Simulation summary

Rb2MgThSe4 (rubidium magnesium thorium selenide) (P2/m); r2SCAN meta-GGA; mean distance from the Mg site to its 6 nearest neighbours: 2.864 Å
Mg4S2SeTe (Cm); DFT (PBEsol); mean distance from the Mg site to its 6 nearest neighbours: 2.728 Å